Ag4CuIn3 in P3m1, trigonal, (11-20) surface, slab thickness = 6.1 Å; DFT-HSE06; WF: 4.2 eV
Cs2LiSb in Cmcm, orthorhombic, (010) surface, slab thickness = 13.1 Å; rev-vdW-DF2; WF: 2.6 eV
TiNiGe2 in P4/nmm, tetragonal, (100) surface, slab thickness = 11.0 Å; HISS; WF: 4.5 eV
RuPtNi2 in I-4m2, tetragonal, (100) surface, slab thickness = 3.6 Å; DFT-PBEsol; WF: 5.3 eV
InSb2Se, neutral In vacancy in a sheet, 36-atom cell; DFT-PBEsol (remark: doubtful); WF: 5.3 eV
Co3Pt2Ni4, thin (100)-oriented layer, roughly 11 angstroms thick, using the ordered phase's crystallographic axes, outermost nickel atoms replaced by copper; DFT-HSE06; WF: 4.5 eV
ZrAg2 in I4/mmm, (100) surface, 7.0 Å film; HSEsol; WF: 3.7 eV
MgSc2Fe in P4/mmm, tetragonal, (110) surface, slab thickness = 4.4 Å; DFT-PBEsol; WF: 3.2 eV
Nb4Ni in Fmmm, (010) surface, 8.6 Å film; DFT-r2SCAN; WF: 4.2 eV
VAu in P2_1/m, monoclinic, (100) surface, slab thickness = 8.2 Å; DFT (LDA); WF: 4.8 eV
Pd2AuIn2, (100) film, about 11 Å thick (on the ordered crystal's own axes), with Sn for the outermost In; DFT-r2SCAN; WF: 4.5 eV
CoSe, S substituting for Se in a sheet, 1 in 18; SOGGA; WF: 4.4 eV
BaIrRhB2 in I-4m2, (100) surface, 7.8 Å film; DFT (LDA); WF: 4.0 eV
Sr2Pb in Pnma, orthorhombic, (001) surface, slab thickness = 5.0 Å; DFT-PBEsol; WF: 2.1 eV
Sc3Ru2PdIn3 in P-62m, hexagonal, (10-10) surface, slab thickness = 13.2 Å; optB88-vdW; WF: 4.0 eV
Li2BaMg2Si2 in R-3m, rhombohedral, (10-10) surface, slab thickness = 3.9 Å; rMS-RPBEl; WF: 2.3 eV